4H-SiC, sodium substituting for carbon (NaC), 4H polytype, C(h) site, +2 charge state, 1 unpaired electron, off-site Na akin to an interstitial adjacent to a vacancy, 1×10^20 cm⁻³ defects, no phonon–carrier scattering by r2SCAN + T-matrix and Boltzmann transport (remark: this method missed its lab check on dopants that give free carriers; the defect's scattering is probably a little low; leaves out scattering by the defect's spin or reorientation) -> average phonon-defect relaxation rate 1/τ at 2 THz, force-constant change only 1.5 ns⁻¹, average phonon-defect relaxation rate 1/τ at 3 THz, force-constant change only 38 ns⁻¹, average phonon-defect relaxation rate 1/τ at 4 THz, force-constant change only 150 ns⁻¹, average phonon-defect relaxation rate 1/τ at 6 THz, force-constant change only 130 ns⁻¹, average phonon-defect relaxation rate 1/τ at 8 THz, force-constant change only 130 ns⁻¹, average phonon-defect relaxation rate 1/τ at 12 THz, force-constant change only 140 ns⁻¹
diamond-cubic Ge (Fd-3m, No. 227), phosphorus at an interstitial site (P(i)), -1 charge state, 1 × 10²⁰ defects per cm³, excluding phonon scattering by free carriers by r2SCAN + T-matrix and Boltzmann transport (remark: this method missed its lab check on dopants that give free carriers; rough, as its electronic state depends on the k-points; rough, as an atom is too loosely held to be harmonic; sensitive to a small gap between the defect's levels) -> average phonon-defect relaxation rate 1/τ at 0.5 THz, force-constant change only 0.056 ns⁻¹, average phonon-defect relaxation rate 1/τ at 1 THz, force-constant change only 1.2 ns⁻¹, average phonon-defect relaxation rate 1/τ at 1.5 THz, force-constant change only 32 ns⁻¹, average phonon-defect relaxation rate 1/τ at 2 THz, force-constant change only 100 ns⁻¹, average phonon-defect relaxation rate 1/τ at 3 THz, force-constant change only 72 ns⁻¹, average phonon-defect relaxation rate 1/τ at 4 THz, force-constant change only 40 ns⁻¹
α-Al2O3, phosphorus at an interstitial site (P(i)), -1 charge state, 1 × 10²⁰ defects per cm³, excluding phonon scattering by free carriers by PBEsol (partly with r2SCAN force constants) + T-matrix and Boltzmann transport (remark: the same calculation in r2SCAN missed its lab check on dopants that give free carriers; the defect's scattering is probably a little low) -> average phonon-defect relaxation rate 1/τ at 2 THz, force-constant change only 3.9 ns⁻¹, average phonon-defect relaxation rate 1/τ at 3 THz, force-constant change only 28 ns⁻¹, average phonon-defect relaxation rate 1/τ at 4 THz, force-constant change only 230 ns⁻¹, average phonon-defect relaxation rate 1/τ at 6 THz, force-constant change only 280 ns⁻¹, average phonon-defect relaxation rate 1/τ at 8 THz, force-constant change only 240 ns⁻¹, average phonon-defect relaxation rate 1/τ at 12 THz, force-constant change only 270 ns⁻¹
wurtzite ZnO, gold substituting for zinc (AuZn), q = +1, Au relaxed off-site, no electron–phonon scattering, defect density 1e20 cm⁻³ by HSE06 (partly with r2SCAN force constants) + T-matrix and Boltzmann transport (remark: the same calculation in r2SCAN missed its lab check on dopants that give free carriers; the defect's scattering is probably a little low) -> average phonon-defect relaxation rate 1/τ at 1.5 THz, force-constant change only 1.9 ns⁻¹, average phonon-defect relaxation rate 1/τ at 2 THz, force-constant change only 8.3 ns⁻¹, average phonon-defect relaxation rate 1/τ at 3 THz, force-constant change only 44 ns⁻¹, average phonon-defect relaxation rate 1/τ at 4 THz, force-constant change only 49 ns⁻¹
monoclinic Ga2O3, bismuth substituting for gallium (BiGa), 1 × 10²⁰ charge-neutral defects per cm³ on octahedral gallium sites by PBEsol (partly with r2SCAN force constants) + T-matrix and Boltzmann transport (remark: the same calculation in r2SCAN missed its lab check; the longest shear waves are probably too slow) -> average phonon-defect relaxation rate 1/τ at 1 THz, force-constant change only 1.2 ns⁻¹
2H-AlN, platinum substituting for aluminum (PtAl), 1 × 10^20 defects per cm^3, each with charge +1 and 2 unpaired electrons, no phonon scattering by free carriers by PBEsol (partly with r2SCAN force constants) + T-matrix and Boltzmann transport (remark: the same calculation in r2SCAN missed its lab check on dopants that give free carriers; the defect's scattering is probably a little low; leaves out scattering by the defect's spin or reorientation) -> average phonon-defect relaxation rate 1/τ at 2 THz, force-constant change only 1.5 ns⁻¹, average phonon-defect relaxation rate 1/τ at 3 THz, force-constant change only 12 ns⁻¹, average phonon-defect relaxation rate 1/τ at 4 THz, force-constant change only 100 ns⁻¹, average phonon-defect relaxation rate 1/τ at 6 THz, force-constant change only 170 ns⁻¹, average phonon-defect relaxation rate 1/τ at 8 THz, force-constant change only 110 ns⁻¹, average phonon-defect relaxation rate 1/τ at 12 THz, force-constant change only 94 ns⁻¹